## V_O near the a-Al2O3/a-SiO2 interface, within a-Al2O3, 4.4 Å beyond interface 1, first shell of 3 Al
HSE06 results
remark: one site in one model; not converged with the cell's size; a lower structure may be missing; this method missed its lab check
transition level above valence band of amorphous Al2O3 (+2/0): 3.59 eV
transition level below conduction band of amorphous Al2O3 (+2/0): 1.85 eV
transition level above valence band of amorphous SiO2 (+2/0): 4.10 eV
transition level below conduction band of amorphous SiO2 (+2/0): 3.37 eV

## reactant complex of the gas-phase protolysis Ru(EtCp)2 + HCOOH → Ru(EtCp)(HCOO) + EtCpH, singlet; EtCpH: 1-ethylcyclopentadiene
ωB97X-D3(BJ) results
entropy at 298 K and 1 bar relative to the separated reactants: -151.0 J/(mol K)
total Hirshfeld charge on the first reactant's atoms: 0.05 e

## third transition state in the aqueous cleavage of the Si-O bond of Si(OSiH3)2F-OSiH3 (a cluster model of SiO2) by F⁻, 3 further explicit waters, etchant at 1 mol/L, associative path; at this point: 3 H transfers
ωB97M-V/SMD//B3LYP-D4 results
Si-O Wiberg bond order (bond to the leaving group): 0.46
intrinsic atomic orbital charge on the central Si: 1.86 e
intrinsic atomic orbital charge on the leaving O: -0.97 e

## amorphous SiO2 with a methylated surface, used as a model of SiOCH, having 2.8 Si-CH3 and 1.4 OH per square nanometer, reaction MeSO3H → O3SMe* + H* (by O-H scission, opening one of the surface's Si-O bonds; MeSO3H = methanesulfonic acid), at a gas pressure of 10 Pa, in a 1.45 nm² simulation cell
transition-state theory on HSE06-D3(BJ)//r2SCAN+rVV10 results
remark: r2SCAN+rVV10 missed its lab check on sticking probabilities; one patch of a glass that a learned potential made; the slab may have a lower form; with estimated vibrations
log10 of the rate constant of the reaction from the adsorbed state in s⁻¹ (250 °C): -2.7

## Mo(CH3)(a) → Mo(a) + CH3(a) on the (321) face of molybdenum
harmonic transition-state theory on rev-vdW-DF2 results
remark: this method missed its lab check on barriers; no saddle, as the path falls straight to the products
log10 of the forward rate constant in s⁻¹ (200 °C): 12.1
log10 of the forward rate constant in s⁻¹ (300 °C): 12.2
log10 of the forward rate constant in s⁻¹ (400 °C): 12.3
log10 of the backward rate constant in s⁻¹ (300 °C, per site at unit coverages): 10.4

## intermediate in the aqueous cleavage of the Ga-P bond of Ga(OH)2(H2O)-PH2 (a cluster model of GaP) by water, 3 further explicit waters, in pure water, hydrolysis; at this point: with the bond whole and no new group other than water on the metal
ωB97M-V/SMD//B3LYP-D4 results
Ga-P Wiberg bond order (bond to the leaving group): 0.37
intrinsic atomic orbital charge on the central Ga: 1.23 e
intrinsic atomic orbital charge on the leaving P: 0.19 e

## gaseous NbI2⁺, triplet, cation of: niobium diiodide
ωB97X-D3(BJ) results
harmonic wavenumber (mode 1 of 3 in ascending order): 57 cm-1
harmonic wavenumber (mode 2 of 3 in ascending order): 274 cm-1
harmonic wavenumber (mode 3 of 3 in ascending order): 320 cm-1

## gas-phase dissociative electron attachment e⁻ + guan → (CH3)2NCNCH(CH3)2 + NiPr⁻, parent molecule: the neutral radical of the N,N'-diisopropyl-2-dimethylamidoguanidinato ligand
B2GP-PLYP-D3(BJ)//ωB97X-D3(BJ) results
remark: not checked against measurements
thermochemical threshold energy at 0 K: 2.88 eV